First-principles data

LaBeThN$_{3}$ (lanthanum beryllium thorium nitride) (space group No. 11); r2SCAN; zz component of the La electric-field-gradient tensor in its principal axis system -9.71 ×10²¹ V/m²; La-site field-gradient asymmetry parameter 0.43; abs(C$_{Q}$) for La 48.4 MHz; max. NQR freq. (La) 10.2 MHz; zz component of the Be electric-field-gradient tensor in its principal axis system -0.69 ×10²¹ V/m²; Be-site field-gradient asymmetry parameter 0.16